DFT results

Calculations on ruthenium substituting for tantalum in anosovite-type Ta₃N₅ (8f (0, 0.13, 0.56)) with DD-RSH-CAM yield a luminescence band width at 300 K for capture of an electron by the defect with charge 0 of 0.44 eV. Calculations on nitrogen substituting for oxygen in β-MoMgO₄ (Wyckoff 4i, x = 0.14, y = 0, z = 0.04, growth conditions giving the defect its lowest formation energy) with r2SCAN with HSE06 band edges yield a defect formation energy with E_F halfway between the VBM and CBM of 3.30 eV. Calculations on the (001) Zn₃PtBa₂ surface (#69) (a half layer of Ba termination above 2 Zn) with r²SCAN yield a surface energy of 0.76 J/m^2. Calculations on a lithium vacancy defect in Pb₃Li₁₄Rb₂O₁₄ (#71) (16o position, fractional coordinates 0.23, 0.34, 0.13) with r2SCAN with HSE06 band edges (remark: further charges may be stable) yield a luminescence band width at 300 K for capture of an electron by the defect with charge 0 of 0.65 eV. Calculations on the (101̄1) Rh₃Y₇ surface (#186) (3 Y termination above Y) with r²SCAN yield an electron work function of 2.77 eV. Calculations on antimony substituting for tin in olivine-type SnMg₂S₄ with HSE yield a transition level ε(+1/0) measured from the VBM of 2.04 eV, a transition level ε(+1/0) measured down from the CBM of 1.20 eV, a transition level ε(0/−1) measured from the VBM of 2.23 eV and a transition level ε(0/−1) measured down from the CBM of 1.01 eV. With r2SCAN+rVV10, we obtain for the (201̄) Sn₂Tl₂S₃ surface (#15) (TlSnS termination above S) an out-of-plane displacement of outer sulfur atoms (positive away from the slab centre) of -0.01 Å, an out-of-plane displacement of outer thallium atoms (positive away from the slab centre) of 0.15 Å and an out-of-plane displacement of outer tin atoms (positive away from the slab centre) of -0.35 Å. With r2SCAN with HSE06 band edges, we obtain for a lanthanum vacancy defect in WLa₆O₁₂ (#148) (at the chemical potential limit most favorable to the defect) a defect formation energy with E_F halfway between the VBM and CBM of 2.59 eV.